First-principles data

Q: What does DD-RSH-CAM give for a gallium dopant on a titanium site in Ti2RbBr9 (space group P2/c, monoclinic)?
A: The E(0/-) - E_VBM is 1.57 eV and the E_CBM - E(0/-) is 2.33 eV.

Task: estimate the HSE06 hybrid DFT result for a lithium dopant on a calcium site in C12H16CaK2N12O16 (space group C2/m, monoclinic) (remark: further charges may be stable).
Answer: E(0/-) - E_VBM 0.83 eV and E_CBM - E(0/-) 5.37 eV

Task: estimate the r2SCAN with HSE06 band edges result for the hydrogen interstitial in SnTiO4 (space group I41md, tetragonal) (remark: further charges may be stable).
Answer: E(+/0) - E_VBM 3.18 eV and E_CBM - E(+/0) 0.26 eV

Task: estimate the r2SCAN with HSE06 band edges result for Li on Al's site in Li3AlN2 (space group Ia-3).
Answer: E(-/2-) - E_VBM 1.88 eV and E_CBM - E(-/2-) 2.27 eV

Task: estimate the DD-RSH-CAM result for the hydrogen interstitial in α-GaAgO2.
Answer: E(+/0) - E_VBM 2.60 eV and E_CBM - E(+/0) 0.04 eV

Q: What does r2SCAN with HSE06 band edges give for a sulfur monovacancy in CaB4S7 (space group Pmn21, orthorhombic) (site 4b at 0.12 0.33 0.47) (remark: further charges may be stable)?
A: The E(2+/0) - E_VBM is 2.12 eV, the E_CBM - E(2+/0) is 1.65 eV, the E(0/-) - E_VBM is 2.25 eV, the E_CBM - E(0/-) is 1.52 eV, the E(-/2-) - E_VBM is 2.63 eV and the E_CBM - E(-/2-) is 1.14 eV.

Q: What does r2SCAN with HSE06 band edges give for a nitrogen-on-oxygen antisite defect in Ag3NSeO3 (space group R3c, rhombohedral)?
A: The E(0/-) - E_VBM is 1.15 eV and the E_CBM - E(0/-) is 0.71 eV.

Q: What does HSE06 hybrid DFT give for the vacancy–fluorine complex (V_O–F_O) in hafnon (HfSiO4)?
A: The E(2-/3-) - E_VBM is 6.74 eV and the E_CBM - E(2-/3-) is 0.50 eV.

Q: What does r2SCAN+rVV10 with HSE06 band edges give for a sulfur dopant on an oxygen site in SbPO4 (space group P21/m, monoclinic) (site 2e at 0.39 0.25 0.55) (remark: further charges may be stable)?
A: The E(+/0) - E_VBM is 1.08 eV and the E_CBM - E(+/0) is 4.38 eV.

Task: estimate the r2SCAN with HSE06 band edges result for a nitrogen self-interstitial in K3P6N11 (space group P4132, cubic).
Answer: E(2+/+) - E_VBM 0.46 eV, E_CBM - E(2+/+) 4.94 eV, E(+/0) - E_VBM 2.01 eV and E_CBM - E(+/0) 3.38 eV

Q: What does r2SCAN with HSE06 band edges give for a magnesium self-interstitial in MgCN2 (space group P63/mmc, hexagonal)?
A: The E(2+/+) - E_VBM is 2.06 eV and the E_CBM - E(2+/+) is 2.91 eV.

Task: estimate the HSE06 hybrid DFT result for a molybdenum-on-bismuth antisite defect in Mo4BiCs5O16 (space group C2/c, monoclinic).
Answer: E(3+/2+) - E_VBM 0.93 eV, E_CBM - E(3+/2+) 3.94 eV, E(2+/+) - E_VBM 1.80 eV, E_CBM - E(2+/+) 3.07 eV, E(+/0) - E_VBM 2.73 eV and E_CBM - E(+/0) 2.14 eV

Task: estimate the HSE06 hybrid DFT result for a fluorine dopant on a tellurium site in Cs2Te2 (space group Pbam, orthorhombic).
Answer: E(+/0) - E_VBM 0.50 eV, E_CBM - E(+/0) 1.33 eV, E(0/-) - E_VBM 0.55 eV and E_CBM - E(0/-) 1.28 eV

Task: estimate the r2SCAN meta-GGA result for N on B's site in h-BN (space group P63/mmc) (remark: N_B(+2) may not be converged).
Answer: E(2+/+) - E_VBM -0.11 eV

Q: What does PBE0 give for the germanium–calcium complex (Ge_Y–Ca_Y) in bixbyite Y2O3?
A: The E(2+/+) - E_VBM is 0.92 eV, the E(+/0) - E_VBM is 1.34 eV and the E(0/2-) - E_VBM is 4.34 eV.

Q: What does r2SCAN with HSE06 band edges give for an oxygen self-interstitial in Zr3HfO8 (space group I-42m, tetragonal) (remark: further charges may be stable)?
A: The E(0/2-) - E_VBM is 2.23 eV and the E_CBM - E(0/2-) is 3.60 eV.

Task: estimate the DD-RSH-CAM result for N on Se's site in Cu2ZnSiSe2S2 (space group C2) (remark: further charges may be stable).
Answer: E(0/-) - E_VBM 1.09 eV and E_CBM - E(0/-) 1.53 eV

Task: estimate the HSE06 hybrid DFT result for a zinc monovacancy in Zn3Ca3Te2O12 garnet.
Answer: E(2+/+) - E_VBM 1.39 eV, E_CBM - E(2+/+) 2.84 eV, E(-/2-) - E_VBM 1.61 eV and E_CBM - E(-/2-) 2.62 eV

Q: What does r2SCAN+rVV10 with HSE06 band edges give for a praseodymium dopant on a zinc site in ZnMgSe2 (space group Pmn21, orthorhombic) (remark: 4f levels left out)?
A: The E(+/0) - E_VBM is 2.92 eV, the E_CBM - E(+/0) is 0.09 eV, the E(0/-) - E_VBM is 3.01 eV and the E_CBM - E(0/-) is 0.00 eV.

Task: estimate the HSE06 hybrid DFT result for the hydrogen interstitial in In3AgP2Se2 (space group P-4m2, tetragonal).
Answer: E(+/0) - E_VBM 0.93 eV and E_CBM - E(+/0) 0.01 eV

Q: What does HSE06 hybrid DFT give for a germanium monovacancy in GeIrSe (space group P21, monoclinic) (site 2a at 0.15 0 0.13) (remark: further charges may be stable)?
A: The E(+/0) - E_VBM is 0.52 eV, the E_CBM - E(+/0) is 0.83 eV, the E(0/-) - E_VBM is 0.88 eV and the E_CBM - E(0/-) is 0.47 eV.

Q: What does r2SCAN with HSE06 band edges give for a chromium dopant on a silicon site in γ-Si3N4 (site 8a at 0.12 0.12 0.12)?
A: The E(-/2-) - E_VBM is 4.44 eV and the E_CBM - E(-/2-) is 0.31 eV.

Task: estimate the DD-RSH-CAM result for an oxygen monovacancy in laurionite-type BaOHI (remark: further charges may be stable).
Answer: E(2+/0) - E_VBM 2.28 eV and E_CBM - E(2+/0) 4.33 eV

Q: What does HSE06 hybrid DFT give for the phosphorus–phosphorus complex (P_Si–P_Si) in zircon-type ZrSiO4?
A: The E(2+/0) - E_VBM is 5.36 eV, the E_CBM - E(2+/0) is 1.09 eV, the E(0/2-) - E_VBM is 5.82 eV and the E_CBM - E(0/2-) is 0.64 eV.